Calculated properties

r²SCAN gives ZrSi/CdS(0001) an interfacial energy of -0.47 J m-2.
r²SCAN predicts that HfSi/InP(001) has an interfacial energy of 0.45 J m-2.
r²SCAN predicts that La4Rh3 on CdTe(001) has an interfacial energy of -1.05 J m-2.
r²SCAN gives VSi$_2$/Si(111), with segregated Sn an interfacial energy of 1.90 J m-2.